Computed values

compound & symmetry & functional & remark & ΔH_mix relative to PbO₂ (P42/mnm) and SiO₂ (P42/mnm) [meV per atom] \\
\hline
Pb₃SiO₈ & Immm, #71 & r2SCAN & doubtful: the cell and its end members may not have kept one structure & 136.1 \\